DFT results

Calculations on OsIn3 (P42/mnm) with PET-OMAD-S (machine-learned potential) yield a shear modulus (Hill average) of 58.47 GPa, a Young's modulus (Hill average) of 148.2 GPa, an elastic constant C11 of 183.8 GPa, an elastic constant C12 of 74.09 GPa, an elastic constant C13 of 77.96 GPa and an elastic constant C33 of 137.6 GPa.